DFT results

Crystal  Case  Theory  Remark  Result
clean (110) facet of W  isopropoxodimethylaluminium adsorbed on a full inhibitor layer of (dimethylamino)trimethylsilane (bound by SiMe3(NMe2) → SiC5H14N* + ½ H2; 2.0 per nm²), less one molecule per cell,, 1.48 nm² cell  r2SCAN+rVV10  not checked against measurements  ΔE_ads for the molecularly adsorbed state (negative = stable) -2.87 eV
W-substituted C54-TiSi2(131) (one Ti site, 0.6 Å below the Si/Ti-terminated surface)  axes a < b < c  RPBE on rescaled rev-vdW-DF2 geometries  the same calculation in rev-vdW-DF2 missed its lab check on pure metals  substitution energy of W for Ti relative to bulk W and bulk Ti 0.51 eV; E_segr from a like site at 4.6 Å depth to this site (negative if exothermic) -0.04 eV